Calculated properties

Formula & Symmetry & Functional & Remark & Highest phonon wavenumber at q = 0 (without LO–TO splitting) [cm^-1] \\
\hline
divanadium nitride & P-3m1 & r2SCAN & without LO-TO splitting & 611 \\